First-principles data

Compound; Symmetry; System; Theory; Remark; Result
titanium palladium silicide (TiPdSi); Pnma, #62; gallium incorporated on the silicon sublattice (Ga_Si), 1 in every 16 substituted; optB86b-vdW; doubtful: it includes the strain energy of another functional's geometry; substitution energy 0.77 eV
(101) intermetallic HfTa5Mo4 surface; P4/mmm, #123; t_film = 12.6 Å; r²SCAN; -; density of states within about 0.2 eV of the Fermi level 0.935 states/eV per atom
potassium sodium gallium hydride (KNa2GaH6); Fm-3m, #225; -; SG4; -; mean electron effective mass 0.35 m_e
SnGeBi2Se5; Cm; -; LDA; doubtful: it includes the strain energy of another functional's geometry; formation energy -0.23 eV/atom
(100) Ba2HgAsBi surface; Cmc2_1, #36; t_film = 7.2 Å; HSE06; -; calculated band gap 1.16 eV
Mg2InBi; Pmmn; (100) surface, 8.0 Å film; HSE06; doubtful: the k-mesh, or the interpolation on it, may be too coarse; work function 3.61 eV
palladium copper boride (Pd6Cu2B); Fm-3m, #225; lithium incorporated on the palladium sublattice (Li_Pd), 1 in every 24 substituted; HISS; doubtful; density of states within about 0.4 eV of the Fermi level 0.238 states/eV per atom
(0001) intermetallic Rh3In4 surface; R-3m, #166; t_film = 21.7 Å; r²SCAN; -; density of states within about 0.2 eV of the Fermi level 0.462 states/eV per atom
TaAu5; Amm2; -; HSE06; -; calculated band gap 0.00 eV
Cu3Au-type SnNi3; -; neutral tin-on-nickel antisite (Sn_Ni), simulation box of 32 atoms; PBEsol; -; "mean outward shift of the defect site's first shell of neighbours 0.061 Å; largest shift of a host atom 0.175 Å"
intermetallic ScV4Al8; I4/mmm, #139; silicon incorporated on the aluminum sublattice (Si_Al) (10-fold site), 1 in every 16 substituted; PBEsol; doubtful: it relaxed to a cell whose proportions differ from the given one's by over 8%; density of states within about 0.4 eV of the Fermi level 0.680 states/eV per atom
(100) intermetallic Ba3Sr2Ca surface; Cmmm, #65; t_film = 16.6 Å; r²SCAN; doubtful; density of states within about 0.2 eV of the Fermi level 1.339 states/eV per atom
Cd5Hg2Se7; P1; neutral Hg vacancy (site 1 of 2), 28-atom cell, from the pure elements; AM05; doubtful: it includes the strain energy of another functional's geometry; formation energy 2.48 eV
trirutile Bi2MgO6; -; tungsten incorporated on the magnesium sublattice (W_Mg), 1 in every 4 substituted; PBEsol; -; calculated gap between filled and empty levels 0.000 eV
lanthanum rhodium phosphide (LaRh2P2); P4/nmm, #129; -; PBEsol; -; formation energy -1.21 eV/atom
Mn4SnO8; C2/m; neutral O vacancy (site 3 of 3), 26-atom cell; r²SCAN; not the ground state; "calculated widest gap near the Fermi level 0.657 eV; calculated gap between filled and empty levels 0.657 eV"
FeCoSi; Pnma; Al substituting for Si, 1 in 8; HSE06; -; "density of states within about 0.4 eV of the Fermi level 0.239 states/eV per atom; spin polarisation near the Fermi level -16.01 %; net spin moment of the cell 33.06 μB; largest spin moment on one atom 3.057 μB"
cadmium mercury sulfide (CdHgS2); I-42d, #122; neutral sulfur vacancy (V_S), simulation box of 32 atoms; PBEsol; -; "calculated widest gap near the Fermi level 0.930 eV; calculated gap between filled and empty levels 0.930 eV"
rock-salt MgSe; -; cobalt incorporated on the magnesium sublattice (Co_Mg), 1 in every 27 substituted; TM; doubtful: the moment doesn't fit the electron count, so bands are partly filled on this k-mesh; "net spin moment of the cell 2.834 μB; largest spin moment on one atom 2.319 μB"
tin germanide (SnGe11); C2, #5; indium incorporated on the germanium sublattice (In_Ge) (site 4 of 6), 1 in every 22 substituted; PBEsol; -; calculated gap between filled and empty levels 0.000 eV
scandium indium nitride (Sc6In2N); Fm-3m, #225; neutral interstitial krypton (Kr_i), simulation box of 36 atoms; HSE06; -; density of states within about 0.4 eV of the Fermi level 0.628 states/eV per atom
scandium zirconium indium nitride (ScZr2InN); P4/mmm, #123; neutral zirconium vacancy (V_Zr), 30-atom simulation cell, with respect to the elemental phases; HSE06; doubtful: it includes the strain energy of another functional's geometry; formation energy 1.28 eV
intermetallic Pt4Pd3; Immm, #71; neutral palladium vacancy (V_Pd) (next to 6 Pd and 6 Pt), simulation box of 35 atoms; SOGGA; -; density of states within about 0.4 eV of the Fermi level 1.602 states/eV per atom
CoAsTe; P213; (001) surface, 14.8 Å film; HISS; -; ionization energy 5.65 eV
delafossite InAgO2; R-3m, #166; silicon incorporated on the silver sublattice (Si_Ag), 1 in every 7 substituted; r²SCAN; -; "lattice constant a 3.328 Å; lattice constant c 18.73 Å; mean distance from the doped site to its 2 nearest neighbours 1.643 Å; change in volume per atom 1.621 %"
intermetallic ZrAuGa2; P4/mmm, #123; neutral zirconium-on-gold antisite (Zr_Au), simulation box of 32 atoms; MS0; -; density of states within about 0.4 eV of the Fermi level 0.368 states/eV per atom
Mg3CdZn2S6; R3m; Cl substituting for S (site 5 of 6), 1 in 18; r²SCAN; -; "lattice constant a 3.964 Å; lattice constant c 59.15 Å; mean distance from the doped site to its 4 nearest neighbours 2.658 Å; change in volume per atom 1.383 %"
chalcopyrite AgInS2; I-42d; Rh substituting for Ag, 1 in 8; WC; doubtful: it includes the strain energy of another functional's geometry; substitution energy 1.35 eV
(110) intermetallic Fe5Pt4Ni surface; Pmmm, #47; t_film = 8.6 Å; r²SCAN; -; net magnetic moment 1.81 μB/atom
Ta2Ru5Rh; Amm2; -; r²SCAN; -; "density of states within about 0.4 eV of the Fermi level 1.017 states/eV per atom; energy of mixing from TaRh3 and TaRu3 in the P63/mmc structure -4.299 meV/atom"
intermetallic Ba4Au3; -; film with its surfaces parallel to the (10-11) planes, ca. 9 Å thick; BLYP; -; work function 0.54 eV
(11-20) RbGeVCl6 surface; P312, #149; t_film = 13.0 Å; HLE16; -; largest spin moment on one atom 2.471 μB